Simulation summary

IrO2H (P213, no. 198) / a learned potential, on a structure that the potential relaxed and DFT didn't / mean atomic volume of the structure optimised with a machine-learned potential and not with DFT 7.92 Å³/atom / E_f (MLIP energy and geometry, not DFT-relaxed) -0.818 eV per atom / ΔE_MLIP vs. competing phases (MLIP-relaxed, not DFT-relaxed) 98 meV atom⁻¹
BeInBS4 (I-4, no. 82) / a learned potential, on a structure that the potential relaxed and DFT didn't / mean atomic volume of the structure optimised with a machine-learned potential and not with DFT 17.40 Å³/atom / E_f (MLIP energy and geometry, not DFT-relaxed) -0.797 eV per atom / ΔE_MLIP vs. competing phases (MLIP-relaxed, not DFT-relaxed) 30 meV atom⁻¹
Hf12CrAl5C6 (P-62m) / a learned potential, on a structure that the potential relaxed and DFT didn't / mean atomic volume of the structure optimised with a machine-learned potential and not with DFT 16.54 Å³/atom / E_f (MLIP energy and geometry, not DFT-relaxed) -0.700 eV per atom / ΔE_MLIP vs. competing phases (MLIP-relaxed, not DFT-relaxed) 77 meV atom⁻¹
TaRe3Co8B4 (Pm, no. 6) / a learned potential, on a structure that the potential relaxed and DFT didn't / mean atomic volume of the structure optimised with a machine-learned potential and not with DFT 10.09 Å³/atom / E_f (MLIP energy and geometry, not DFT-relaxed) -0.232 eV per atom / ΔE_MLIP vs. competing phases (MLIP-relaxed, not DFT-relaxed) 44 meV atom⁻¹